crystal	space group	theory	average volume per atom [Å³ per atom]
nickel iridium tantalum telluride (Ni<sub>7</sub>IrTa<sub>4</sub>Te<sub>8</sub>)	Cm	r2SCAN	20.9
SrTiInSi2	P42/mmc	r2SCAN	21.2
Zn<sub>2</sub>CO<sub>3</sub>S	P2<sub>1</sub>/c	r2SCAN+rVV10	13.4
CuSeS<sub>3</sub>	P3m1	r2SCAN+rVV10	19.8
chromium nickel carbide (CrNiC)	R-3m	r2SCAN	9.8
copper gallium oxide (Cu<sub>3</sub>GaO<sub>3</sub>)	Immm	r2SCAN	15.7
SrGeO2	Cc	r2SCAN	16.9
Li<sub>2</sub>Co<sub>2</sub>Pt<sub>5</sub>Ga<sub>3</sub> intermetallic	P4/nmm	r2SCAN	13.3
magnesium cobalt palladium oxide (MgCoPdO<sub>3</sub>)	Cm	r2SCAN+U	10.3
FeCoGa intermetallic	P-3m1	r2SCAN	12.0
copper hafnium oxide (Cu<sub>2</sub>HfO<sub>5</sub>)	P2<sub>1</sub>/m	r2SCAN	11.0
BaFe2TiO6	R3m	r2SCAN+U	11.9
lanthanum tantalum copper silicide (LaTaCuSi)	I4<sub>1</sub>/amd	r2SCAN	20.4
manganese gallium phosphide (Mn<sub>2</sub>Ga<sub>6</sub>P)	Cmm2	r2SCAN	17.5
indium tungsten oxide (In<sub>3</sub>WO<sub>6</sub>)	R-3	r2SCAN+U	12.7
ordered BaFeZnAs<sub>1.5</sub>P<sub>0.5</sub>	P4mm	r2SCAN	21.7